Task: estimate the WC result for Fe3Co2Ni intermetallic (space group P-3m1).
Answer: density of states within about 0.2 eV of the Fermi level 1.249 states/eV per atom, spin polarisation near the Fermi level -75.18 % and largest spin moment on one atom 2.748 μB

Task: estimate the vdW-DF-C09 result for the magnesium manganese bromide Mg2MnBr6 (space group R-3).
Answer: largest spin moment on one atom 4.596 μB